With r2SCAN meta-GGA, we obtain for CrReO6 (P1, no. 1) an average volume per atom of 13 Å³/atom. With r2SCAN+rVV10, we obtain for NaCrBr3 (P21/c) an average volume per atom of 25 Å³/atom.